Calculated properties

PBEsol run on orthorhombic W9SnPt17 (space group Imm2, #44) finished: mean density of states in a window of roughly ±0.4 eV centred on EF = 0.545 states/eV per atom
MS-B86bl run on orthorhombic Ti2Si3 (space group Fmmm, #69) finished: mean density of states in a window of roughly ±0.4 eV centred on EF = 0.337 states/eV per atom
r2SCAN run on tetragonal MoIr5Al4 (space group P4/mmm, #123), neutral vacancy on the molybdenum sublattice (V_Mo), 40-atom cell finished: mean density of states in a window of roughly ±0.4 eV centred on EF = 0.293 states/eV per atom
HISS run on tetragonal Ba2SrPd4Sn3 (space group P-4m2, #115), neutral palladium antisite on the tin site (Pd_Sn) (4-fold site), 30-atom cell finished: mean density of states in a window of roughly ±0.4 eV centred on EF = 0.425 states/eV per atom